First-principles data

MnNi7 (R-3m, no. 166), using the MnPd7 cell parameters; PBEsol; polycrystalline transverse sound velocity: 2.245 km/s; θD from the mean sound velocity: 297.8 K
W2IrRh3Al2 (Cmmm, no. 65); PET-OMAD-S (machine-learned potential); polycrystalline transverse sound velocity: 3.126 km/s; θD from the mean sound velocity: 431.1 K